the product complex of the gas-phase protolysis Sc(Me-amd)Cp2 + HI → Sc(Me-amd)CpI + CpH (singlet; Me-amd: N,N'-dimethylacetamidinate) was studied in ωB97X-D3(BJ), where its d(Sc–C) for the bond broken by the reaction equals 3.00 Å, its Mayer bond order (MBO) of the Sc–C bond cleaved during the reaction equals 0.23, its d(H–I) for the bond broken by the reaction equals 3.29 Å, its Mayer bond order (MBO) of the H–I bond cleaved during the reaction equals 0.00, its r(Sc–I) for the bond made in the reaction equals 2.74 Å and its Sc-I MBO (bond formed on reaction) equals 0.91.